Calculated properties

Within HLE17, CSe2 in P42/mnm is found to have an electron band mass of 1.58 m₀.
hexagonal AuTi4C2As in P-6m2 was studied in DFT (PBEsol), where its calculated VBM–CBM gap equals 0.00 eV.
Within DFT (r2SCAN), hexagonal TiHfP in P-62m (+1% uniaxial strain along [11-20]) is found to have a volume per atom of 16.0 A^3/atom.
Within HSE12, trigonal SnInO3 in P-31m (-2.4% biaxial strain in the (0001) plane, other dimensions held) is found to have a calculated VBM–CBM gap of 2.98 eV.
Within DD-r2SCANH, PbB2ZrO6 in R-3 (at 12 GPa) is found to have a calculated VBM–CBM gap of 5.95 eV.
orthorhombic Al4CuPtEu2 in Amm2 was studied in PBEsol+U+SOC, where its magnetic moment equals 1.80 μB per atom.
Within rVV10, C2N2S2Se in Pnma is found to have a directional harmonic mean hole mass ⟨1/mh*⟩⁻¹ of 2.271 m₀.
cubic BiBaK in F-43m was studied in DFT (LDA) (remark: without LO-TO splitting), where its highest-frequency Γ mode without LO–TO splitting equals 112 cm^-1.
Within DFT (PBEsol), hexagonal Mn2Ba3O3S4 in P6_3 is found to have a DOS near EF (about ±0.4 eV) of 0.380 states/eV per atom, a degree of spin polarisation around EF of 30.79 % and a largest on-site spin moment of 3.035 μ_B.
Within DFT (r2SCAN), trigonal CoPdRu in P3m1 is found to have a DOS near EF (about ±0.2 eV) of 0.880 states/eV per atom, a degree of spin polarisation around EF of -30.37 % and a largest on-site spin moment of 2.166 μ_B.
Within PBEsol+DMFT, tetragonal CuCo in P4/nmm (at 10 GPa) is found to have a largest persistent d-electron local moment in the paramagnet of 0.807 μ_B, a maximum short-time (τ = 0) d-shell moment of 1.597 μ_B and a quasiparticle mass enhancement factor m*/mb of 2.296.
Within SCAN, cubic AlNiCo2 in Fm-3m (-1.6% uniaxial strain along [111]) (remark: doubtful) is found to have a volume per atom of 10.8 A^3/atom.
Within PET-OMAD-S (machine-learned potential), tetragonal ordered Cd0.5Zn0.5Te in P-4m2 is found to have a volume per atom of 31.0 A^3/atom.
Within hybrid DFT (HSE06), monoclinic Ta2BaS6 in C2/m (-1% biaxial strain in the (100) plane) is found to have a calculated VBM–CBM gap of 2.01 eV.
rhombohedral Al2In3N2P3 in R3m (-3% biaxial strain in the (0001) plane) was studied in TPSSh, where its calculated VBM–CBM gap equals 0.36 eV.
Within mBEEF, cubic AlZnAgSc in F-43m (on the lattice of ScCuZnAl) is found to have a DOS near EF (about ±0.2 eV) of 0.268 states/eV per atom and an average Fermi velocity of 8.681 10⁵ m/s.
Within DFT (PBEsol), tetragonal CuPt4Ni4 in I4/mmm (-1.5% biaxial strain in the (110) plane) is found to have a volume per atom of 12.6 A^3/atom.
monoclinic ordered Ge0.5Sn2.5C in Pm was studied in DFT (PBEsol), where its average Sn-site bond length (first coordination sphere) equals 2.775 angstrom.
HfIrIn5 in P4/mmm was studied in DFT (r2SCAN), where its cell parameter a equals 4.583 angstrom, its unit-cell parameter c equals 7.234 angstrom, its density equals 10.33 g/cm3 and its average nearest-neighbour interatomic distance equals 2.847 angstrom.
Measurements on SnZr3 (A15, Pm-3n) find a band gap of 0 eV (a metal, no gap). Within DFT (r2SCAN), hexagonal SnZr3 in P6_3/mmc is found to have a calculated VBM–CBM gap of 0.00 eV.
tetragonal AlAuV2 in I4/mmm was studied in DFT (PBEsol), where its softest optical mode frequency at q = 0 (negative if unstable) equals 150.7 cm^-1.
Within DFT (PBEsol), rhombohedral TiIn2RbCl6 in R3 is found to have a volume per atom of 30.4 A^3/atom.
Within DFT (r2SCAN), tetragonal ordered AuCd0.5Zn0.5 in P4/mmm (started as P4/mmm) is found to have a density of 13.77 g/cm3, an average nearest-neighbour interatomic distance of 2.767 angstrom and a shortest interatomic distance involving Au of 2.705 angstrom.
tetragonal Al2PdFe in P4/mmm was studied in hybrid DFT (HSE06), where its DOS near EF (about ±0.2 eV) equals 0.170 states/eV per atom, its average Fermi velocity equals 7.720 10⁵ m/s, its Hill-averaged shear modulus GH equals 107.4 GPa, its VRH Young's modulus equals 270.0 GPa, its second-order elastic constant C11 equals 303.1 GPa and its second-order elastic constant C12 equals 145.2 GPa.
Within DFT (r2SCAN), Mg2GeSe4 in Fd-3m is found to have a formation enthalpy of -0.87 eV atom⁻¹.
Within RS-DDH, Nb12WO33 in C2 is found to have a calculated minimum direct energy gap of 3.882 eV.
Within PBEsol+DMFT, VPtSSe3 in P3m1 (on the lattice of TaPtSSe3) is found to have a calculated VBM–CBM gap of 0.00 eV.
orthorhombic Y2S3 in Fddd (+2% biaxial strain in the (001) plane, other dimensions held) was studied in DFT (r2SCAN), where its average nearest-neighbour interatomic distance equals 2.736 angstrom, its minimum distance from Y to its nearest neighbors equals 2.732 angstrom and its distance from Y to its farthest first-shell neighbor equals 2.837 angstrom.
C6H3Cl2NO2 in P21/m (at 2 GPa) was studied in GW (G0W0 from r2SCAN), where its calculated minimum direct energy gap equals 4.912 eV.
orthorhombic HfO2 in Pbcn (-1.5% uniaxial strain along [001]) was studied in DFT (PBEsol), where its directional harmonic mean hole mass ⟨1/mh*⟩⁻¹ equals 2.409 m₀, its strain energy equals 1.967 meV/atom and its uniaxial tensile stress (negative in compression) equals -3.240 GPa.
Within rMS-RPBEl, orthorhombic PtRhMnTa in Pmmm (spins parallel) (remark: doubtful) is found to have a volume per atom of 14.6 A^3/atom.
trigonal CaSbAsO6 in P-31m was studied in DFT (LDA) (remark: doubtful), where its directional harmonic mean hole mass ⟨1/mh*⟩⁻¹ equals 4.015 m₀.